Crystal & System & Theory & Remark & Result \\
\hline
isolated Nb⁰–Cd⁰ atom pair & lowest state identified, atoms colliding head-on, vs. initial relative kinetic energy & scalar-relativistic r2SCAN & not checked against measurements & r$_{min}$ at 1 eV 2.243 angstrom; r$_{min}$ at 3 eV 2.047 angstrom; r$_{min}$ at 10 eV 1.768 angstrom; r$_{min}$ at 30 eV 1.487 angstrom; r$_{min}$ at 100 eV 1.182 angstrom; r$_{min}$ at 300 eV 0.929 angstrom \\
isolated Sb⁰–Au⁰ atom pair & lowest state identified, atoms colliding head-on, vs. initial relative kinetic energy & scalar-relativistic ωB97M-V & not checked against measurements & r$_{min}$ at 1000 eV 0.767 angstrom; r$_{min}$ at 3000 eV 0.564 angstrom \\
isolated As⁰–Br⁰ atom pair & lowest state identified, atoms colliding head-on, vs. initial relative kinetic energy & scalar-relativistic ωB97M-V & not checked against measurements & r$_{min}$ at 1 eV 1.801 angstrom; r$_{min}$ at 3 eV 1.722 angstrom; r$_{min}$ at 10 eV 1.563 angstrom; r$_{min}$ at 30 eV 1.350 angstrom; r$_{min}$ at 100 eV 1.072 angstrom; r$_{min}$ at 300 eV 0.825 angstrom \\
isolated Sc⁰–Tl⁰ atom pair & lowest state identified, atoms colliding head-on, vs. initial relative kinetic energy & scalar-relativistic PBE0 & not checked against measurements; lacks spin-orbit coupling, which matters here & r$_{min}$ at 1 eV 2.210 angstrom; r$_{min}$ at 3 eV 2.039 angstrom; r$_{min}$ at 10 eV 1.757 angstrom; r$_{min}$ at 30 eV 1.465 angstrom; r$_{min}$ at 100 eV 1.147 angstrom \\
isolated Co⁰–W⁰ atom pair & lowest state identified, atoms colliding head-on, vs. initial relative kinetic energy & scalar-relativistic LDA & not checked against measurements & r$_{min}$ at 300 eV 0.842 angstrom; r$_{min}$ at 1000 eV 0.640 angstrom; r$_{min}$ at 3000 eV 0.4664 angstrom \\
isolated Zr⁰–I⁰ atom pair & lowest state identified, atoms colliding head-on, vs. initial relative kinetic energy & scalar-relativistic MP2 & not checked against measurements; less sure, as one determinant describes the pair poorly & r$_{min}$ at 1 eV 2.050 angstrom; r$_{min}$ at 3 eV 1.969 angstrom; r$_{min}$ at 100 eV 1.254 angstrom \\
isolated Ni⁰–Ru⁰ atom pair & lowest state identified, atoms colliding head-on, vs. initial relative kinetic energy & scalar-relativistic MP2 & not checked against measurements; less sure, as one determinant describes the pair poorly & r$_{min}$ at 100 eV 1.018 angstrom; r$_{min}$ at 300 eV 0.807 angstrom \\
isolated Ta⁰–Au⁰ atom pair & lowest state identified, atoms colliding head-on, vs. initial relative kinetic energy & scalar-relativistic PBE0 & not checked against measurements & r$_{min}$ at 1000 eV 0.770 angstrom; r$_{min}$ at 3000 eV 0.584 angstrom \\
isolated Ne⁰–Ge⁰ atom pair & lowest state identified, atoms colliding head-on, vs. initial relative kinetic energy & scalar-relativistic CCSD(T) & not checked against measurements & r$_{min}$ at 3000 eV 0.2819 angstrom \\
isolated B⁰–P⁰ atom pair & lowest state identified, atoms colliding head-on, vs. initial relative kinetic energy & scalar-relativistic Hartree-Fock & not checked against measurements & r$_{min}$ at 1000 eV 0.2766 angstrom; r$_{min}$ at 3000 eV 0.1507 angstrom \\
isolated Mg⁰–Cd⁰ atom pair & lowest state identified, atoms colliding head-on, vs. initial relative kinetic energy & scalar-relativistic CCSD(T) & not checked against measurements & r$_{min}$ at 1000 eV 0.518 angstrom; r$_{min}$ at 3000 eV 0.3471 angstrom \\
isolated Si⁰–Re⁰ atom pair & lowest state identified, atoms colliding head-on, vs. initial relative kinetic energy & scalar-relativistic MP2 & not checked against measurements; lacks spin-orbit coupling, which matters here & r$_{min}$ at 1 eV 1.714 angstrom; r$_{min}$ at 3 eV 1.649 angstrom; r$_{min}$ at 10 eV 1.504 angstrom; r$_{min}$ at 30 eV 1.300 angstrom; r$_{min}$ at 100 eV 1.034 angstrom \\
isolated H⁰–Se⁰ atom pair & lowest state identified, atoms colliding head-on, vs. initial relative kinetic energy & scalar-relativistic LDA & not checked against measurements & r$_{min}$ at 1 eV 1.021 angstrom; r$_{min}$ at 3 eV 0.966 angstrom; r$_{min}$ at 10 eV 0.845 angstrom; r$_{min}$ at 30 eV 0.677 angstrom; r$_{min}$ at 100 eV 0.4609 angstrom; r$_{min}$ at 300 eV 0.2948 angstrom \\
isolated H⁰–Pd⁰ atom pair & lowest state identified, atoms colliding head-on, vs. initial relative kinetic energy & scalar-relativistic ωB97M-V & not checked against measurements & r$_{min}$ at 1 eV 1.097 angstrom; r$_{min}$ at 3 eV 1.022 angstrom; r$_{min}$ at 10 eV 0.876 angstrom; r$_{min}$ at 30 eV 0.702 angstrom; r$_{min}$ at 100 eV 0.508 angstrom; r$_{min}$ at 300 eV 0.3448 angstrom \\
isolated Ar⁰–Co⁰ atom pair & lowest state identified, atoms colliding head-on, vs. initial relative kinetic energy & scalar-relativistic ωB97M-V & not checked against measurements & r$_{min}$ at 1000 eV 0.4888 angstrom; r$_{min}$ at 3000 eV 0.327 angstrom \\
isolated Al⁰–Nb⁰ atom pair & lowest state identified, atoms colliding head-on, vs. initial relative kinetic energy & scalar-relativistic LDA & not checked against measurements & r$_{min}$ at 1000 eV 0.509 angstrom; r$_{min}$ at 3000 eV 0.3362 angstrom \\
isolated Ge⁰–Mo⁰ atom pair & lowest state identified, atoms colliding head-on, vs. initial relative kinetic energy & scalar-relativistic LDA & not checked against measurements & r$_{min}$ at 1000 eV 0.615 angstrom; r$_{min}$ at 3000 eV 0.4411 angstrom \\
isolated Fe⁰–W⁰ atom pair & lowest state identified, atoms colliding head-on, vs. initial relative kinetic energy & scalar-relativistic ωB97M-V & not checked against measurements; lacks spin-orbit coupling, which matters here & r$_{min}$ at 1 eV 1.732 angstrom; r$_{min}$ at 3 eV 1.611 angstrom; r$_{min}$ at 10 eV 1.434 angstrom; r$_{min}$ at 30 eV 1.255 angstrom; r$_{min}$ at 100 eV 1.041 angstrom \\
an isolated pair of neutral La and Bi atoms & lowest electronic state found, head-on collision, by centre-of-mass energy & scalar-relativistic Hartree-Fock & not checked against measurements & r$_{min}$ at 300 eV 1.074 angstrom; r$_{min}$ at 1000 eV 0.800 angstrom; r$_{min}$ at 3000 eV 0.586 angstrom \\
isolated Os⁰–Os⁰ atom pair & lowest state identified, atoms colliding head-on, vs. initial relative kinetic energy & scalar-relativistic ωB97M-V & not checked against measurements; lacks spin-orbit coupling, which matters here & r$_{min}$ at 1 eV 1.771 angstrom; r$_{min}$ at 3 eV 1.706 angstrom; r$_{min}$ at 10 eV 1.589 angstrom; r$_{min}$ at 30 eV 1.426 angstrom; r$_{min}$ at 100 eV 1.209 angstrom \\
isolated Ga⁰–Sb⁰ atom pair & lowest state identified, atoms colliding head-on, vs. initial relative kinetic energy & scalar-relativistic LDA & not checked against measurements & r$_{min}$ at 1 eV 1.857 angstrom; r$_{min}$ at 3 eV 1.763 angstrom; r$_{min}$ at 10 eV 1.585 angstrom; r$_{min}$ at 30 eV 1.366 angstrom; r$_{min}$ at 100 eV 1.107 angstrom; r$_{min}$ at 300 eV 0.883 angstrom \\
isolated O⁰–Ba⁰ atom pair & lowest state identified, atoms colliding head-on, vs. initial relative kinetic energy & scalar-relativistic MP2 & not checked against measurements & r$_{min}$ at 1 eV 1.438 angstrom; r$_{min}$ at 3 eV 1.394 angstrom; r$_{min}$ at 10 eV 1.288 angstrom; r$_{min}$ at 30 eV 1.135 angstrom; r$_{min}$ at 100 eV 0.926 angstrom; r$_{min}$ at 300 eV 0.704 angstrom \\
isolated He⁰–Ru⁰ atom pair & lowest state identified, atoms colliding head-on, vs. initial relative kinetic energy & scalar-relativistic Hartree-Fock & not checked against measurements & r$_{min}$ at 1 eV 1.813 angstrom; r$_{min}$ at 3 eV 1.450 angstrom; r$_{min}$ at 10 eV 1.131 angstrom; r$_{min}$ at 30 eV 0.878 angstrom; r$_{min}$ at 100 eV 0.629 angstrom; r$_{min}$ at 300 eV 0.4426 angstrom \\
isolated I⁰–Hg⁰ atom pair & lowest state identified, atoms colliding head-on, vs. initial relative kinetic energy & scalar-relativistic Hartree-Fock & not checked against measurements & r$_{min}$ at 1000 eV 0.783 angstrom; r$_{min}$ at 3000 eV 0.574 angstrom \\